r2SCAN predicts that PdPt2IrSi4 in Pm has a cell volume per atom of 15 Å³/atom.
PET-MAD-S 1.6 (machine-learned potential) predicts that Zn4SnSe5 in I-4m2 has a cell volume per atom of 25 Å³/atom.
PET-OMAD-S+D3(BJ) (machine-learned potential) gives Na5HF4 in C2/m ((010) in-plane biaxial strain of -0.5%) a cell volume per atom of 12 Å³/atom.
MACE-MPA-0 (machine-learned potential) predicts that Ta3SnC in Cmcm has a cell volume per atom of 16 Å³/atom.
PBEsol predicts that Al3GaInO8 in Cm has a cell volume per atom of 10 Å³/atom.
LDA gives SbNO in I2_12_12_1 (-4.5% strain applied along the [001] axis) a cell volume per atom of 19 Å³/atom.
MACE-MPA-0 (machine-learned potential) gives Nb3TaP4 in P2_1/m (under 3 GPa pressure) a cell volume per atom of 16 Å³/atom.
SevenNet-0 (machine-learned potential) predicts that SnGe2Pb2 in Imm2 (remark: doubtful: it relaxed to a cell whose proportions differ from the given one's by over 8%) has a cell volume per atom of 34 Å³/atom.
PBEsol gives MnFe2Pt2Ni5 in P4/mmm (-1% uniaxial strain along [100]) a cell volume per atom of 12 Å³/atom.
PBEsol gives In2B2P3Sb in R3m a cell volume per atom of 20 Å³/atom.
AM05 gives W4Ge3Si5 in Cm ((010) in-plane biaxial strain of +1.2%) a cell volume per atom of 14 Å³/atom.
PBEsol predicts that HfVSb in I4/mmm has a cell volume per atom of 19 Å³/atom.
r2SCAN gives RhIrMoTa in Pmmm a cell volume per atom of 15 Å³/atom.
r2SCAN predicts that WSb2 in Pa-3 has a cell volume per atom of 25 Å³/atom.
SevenNet-0 (machine-learned potential) gives Ru4Sc3Sb in R-3m a cell volume per atom of 16 Å³/atom.
PBEsol gives In5Te6 in C2/m a cell volume per atom of 30 Å³/atom.